{"compound": "Sn2Au5Pd3Sr4Ge6", "space_group": "Fmm2", "method": "r²SCAN+SOC", "remark": "doubtful: it includes the strain energy of another functional's geometry", "energy of mixing from Sr2Pd4SnGe3 and Sr2Au4SnGe3 in the P-4m2 structure [meV/atom]": -0.207}
{"compound": "SnAuPd3Sr2Ge3", "space_group": "Cm", "method": "SG4", "remark": "doubtful: it includes the strain energy of another functional's geometry", "energy of mixing from Sr2Pd4SnGe3 and Sr2Au4SnGe3 in the P-4m2 structure [meV/atom]": -0.627}